Computed values

Compound, Case, Functional, Shortest C-Ru distance [Å], Bader charge of the C solute [e], "Expansion normal to the boundary, relative to the clean one [Å]"
C-decorated (21-31) twin boundary of hcp-Ru, "interstitial solute, areal density 3.21 nm⁻²", r2SCAN, 2.03, -0.82, 0.10